RuO4 (I-42m), at 3 GPa by DFT-LDA => lowest optical phonon at the zone centre (negative if imaginary) 141.4 cm⁻¹
rhombohedral H4GeNCl3 (R3, No. 146) by MACE-MPA-0+D3(BJ) (machine-learned potential) => volume 18.0 Å³/atom
tetragonal LuTi2Ga4 (I4/mmm, No. 139), +2.4% [001] uniaxial strain by PET-OMAD-S (machine-learned potential) => lowest optical phonon at the zone centre (negative if imaginary) 52.44 cm⁻¹
orthorhombic Si4C3Ge (Pmm2, No. 25), P = 6 GPa by r2SCAN meta-GGA => density of states within about 0.2 eV of the Fermi level 0.093 states/eV per atom
tetragonal YMn2Ga2C (P4/mmm, No. 123), -1% [100] uniaxial strain by DFT (PBEsol) => lowest optical phonon at the zone centre (negative if imaginary) 138.4 cm⁻¹
orthorhombic Nb3MoRu2 (Cmmm, No. 65) by HSE06 hybrid DFT (remark: doubtful: it includes the strain energy of another functional's geometry) => formation energy -0.38 eV/atom
Zr2Co2NiIr (C2/m) by HISS => lowest optical phonon at the zone centre (negative if imaginary) 76.65 cm⁻¹
NiCuN (P4/nmm), at 12 GPa by r2SCAN meta-GGA => volume 9.0 Å³/atom
In3Al2AsSb4 (R3m), -1% biaxial strain in the (10-10) plane by r2SCAN meta-GGA => energy relative to the unstrained cell 1.928 meV/atom, mean in-plane stress, positive in tension -1.004 GPa
tetragonal VPd2Au (P4/mmm, No. 123) by HSE06 hybrid DFT => lowest optical phonon at the zone centre (negative if imaginary) 73.18 cm⁻¹
TiSn3C4 (P3m1) by DFT (PBEsol) => hole mass (harmonic mean over directions) 0.444 m_e, shear modulus (Hill average) 71.73 GPa, Young's modulus (Hill average) 184.5 GPa, elastic constant C11 264.2 GPa, elastic constant C12 102.3 GPa
cubic Ba2TiTaO6 (Fm-3m, No. 225) by mBEEF => calculated band gap 0.00 eV
SrC2 (P42/mnm) by DD-PBE0 => calculated band gap 4.30 eV
Y2ZrScP2 (Immm), +1.6% biaxial strain in the (001) plane by DFT (PBEsol) => lowest optical phonon at the zone centre (negative if imaginary) 118.9 cm⁻¹
orthorhombic Ca3Y2LuRh6 (Cmmm, No. 65) by PET-OMAD-S (machine-learned potential) => formation energy -0.57 eV/atom
VTi2W3 (P4/mmm) by DFT (PBEsol) => calculated band gap 0.00 eV
rhombohedral KNa2YCl6 (R3, No. 146) by DFT (PBEsol) => bulk modulus 19 GPa
SbSe2 (C2/m) by AFQMC => cohesive energy 2.888 eV/atom
ScIn3Bi2O4 (Amm2) by DFT-LDA => calculated band gap 0.00 eV
A15 V3Au (Pm-3n, No. 223) by SCAN+rVV10 => density of states within about 0.4 eV of the Fermi level 1.327 states/eV per atom
monoclinic Zr2SSe2Te (Cm, No. 8), -1.5% [010] uniaxial strain by r2SCAN+D3(BJ) => longest distance from Zr to its first shell of neighbours 2.901 Å, mean transverse strain 0.257 %
KSeO4 (P-1) by PBE0 => bulk modulus 18 GPa
RuRh4Al5 (P4/mmm) by DFT (PBEsol) => phonon-limited resistivity at 300 K 5.4 μΩ cm
tetragonal NaLiCuPS4 (I-4, No. 82) by HISS => calculated band gap 3.68 eV
CsRbPb2I6 (Pmn21) by DFT (PBEsol) => bulk modulus 13 GPa
tetragonal Ti3RuZnCd (I4/mmm, No. 139) by DFT (PBEsol) => formation energy -0.27 eV/atom
tetragonal MgBePb2P4 (I-4, No. 82) by r2SCAN meta-GGA => formation energy -0.15 eV/atom
orthorhombic InB4P5 (Imm2, No. 44) by SevenNet-0 (machine-learned potential) => bulk modulus 120 GPa
rhombohedral Pb2CdSn2S5 (R-3m, No. 166) by r2SCAN+SOC => formation energy -0.52 eV/atom
triclinic Be3ZnCd2S4Se2 (P1, No. 1) by r2SCAN meta-GGA => static dielectric constant 9.2
TaW2VP4 (P-6m2) by r2SCAN meta-GGA => density of states within about 0.2 eV of the Fermi level 0.461 states/eV per atom
orthorhombic Ba4CuAg7 (Fmm2, No. 42) by r2SCAN meta-GGA => volume 29.1 Å³/atom